Simulation summary

We ran PBEsol on TiO$_2$ in the rutile structure with Al on 2 of the Ti sites and 1 O site left vacant in 16 formula units (epitaxial (101) film at 50% of the coherent strain on RuO$_2$, lowest in energy of the configurations tested, P1, referred to ideal rutile axes) (remark: the same calculation in PBEsol on the r2SCAN+rVV10 structure missed its lab check; the rutile cell can't hold a distortion that may lower it; for one orientation of the dopants) and found that its ε$_∞$ along a is 6.26, its high-frequency dielectric constant along b is 6.17 and its ε^∞_cc is 7.61.
We ran scalar-relativistic r²SCAN on the gallium–krypton neutral-atom pair in isolation (lowest state found, V(r)/(Z_1Z_2e²/4πε_0r)) (remark: not checked against measurements) and found that its screening function at an interatomic distance of 2 Å is 0.000395, its screening function at an interatomic distance of 2.2 Å is 0.000218, its screening function at an interatomic distance of 2.4 Å is 0.000116, its screening function at an interatomic distance of 2.6 Å is 5.89e-05, its screening function at an interatomic distance of 2.8 Å is 2.67e-05 and its screening function at an interatomic distance of 3 Å is 9.35e-06.
We ran r2SCAN on a Ga atom (with a share of the trapped electrons; neighbours O at 1.90, 1.94 and 1.97 Å; nearest metal In at 2.71 Å; 1.58 Å from the defect) at an O vacancy holding one H (charge -1; as H on metal; the missing O was bonded to 1 In and 2 Ga; nearest metals Ga at 1.6 Å, In at 1.6 Å, Ga at 2.2 Å, In at 3.1 Å and Ga at 3.6 Å) in amorphous InGaZnO$_4$ cooled from the melt at 3 K/ps (remark: a learned potential made the glass; metals trap two of the electrons, and in HSE06 such forms are almost never as stable as charge +1) and found that its sphere-projected s population difference for the same atom (defective minus defect-free) is 0.12.
We ran transition-state theory on optB88-vdW//r²SCAN+rVV10 on the reaction [C2H6N]* + Hf(OtBu)4 → OtBu* + [C2H6N]Hf(OtBu)3 (Hf(OtBu)4 = tetrakis(tert-butoxo)hafnium) at a full inhibitor layer of bis(dimethylamino)dimethylsilane (bound by SiMe2(NMe2)2 → SiC4H12N* + C2H6N*; 1.3 per nm²) on bare W(110) (1.48 nm² cell, gas at 10 Pa) (remark: not checked against measurements; from a constrained structure, not a true saddle; with estimated vibrations) and found that its base-10 logarithm of the unimolecular rate constant from the adsorbed state in s⁻¹ at 250 °C is -29.9.